formula; method; remark; result
Nb3Sn(100)/BeO(10-10) interface; r2SCAN+rVV10; this method failed a lab check: work of separation; work per unit area to separate the interface into two free surfaces 1.02 J m⁻²
ZnFe2O4(110)/SrN6(011) interface; r2SCAN+rVV10; -; "work per unit area to separate the interface into two free surfaces 1.02 J m⁻²; shortest nearest-neighbor distance across the interface 2.08 Å; interfacial dipole energy 0.833 eV"
Im-3m K(110) on P42/mnm SnO2(100); r2SCAN+rVV10; this method failed a lab check: work of separation; work per unit area to separate the interface into two free surfaces 1.39 J m⁻²
ZnTe(110)/AlAs(100) interface; r2SCAN+rVV10; -; "work per unit area to separate the interface into two free surfaces 0.838 J m⁻²; shortest nearest-neighbor distance across the interface 2.32 Å; interfacial dipole energy -1.17 eV"
R-3c Ga2O3(0001) on P41212 TeO2(101); r2SCAN+rVV10; -; "work per unit area to separate the interface into two free surfaces 1.29 J m⁻²; shortest nearest-neighbor distance across the interface 1.89 Å; interfacial dipole energy 1.11 eV"
Pnma Ir3Si4(100) on Fm-3m Cu(100); r2SCAN+rVV10; -; "work per unit area to separate the interface into two free surfaces 3.03 J m⁻²; shortest nearest-neighbor distance across the interface 2.18 Å; contact potential Vc 0.293 eV"
Pnma GdScO3(110) on P63mc BeO(0001)A; r2SCAN+rVV10; -; "work per unit area to separate the interface into two free surfaces 2.07 J m⁻²; shortest nearest-neighbor distance across the interface 1.62 Å; interfacial dipole energy -1.26 eV"
P63/mmc Ti(0001) on Im-3m W(111); r2SCAN+rVV10; -; "work per unit area to separate the interface into two free surfaces 5.57 J m⁻²; shortest nearest-neighbor distance across the interface 2.51 Å; contact potential Vc 0.437 eV"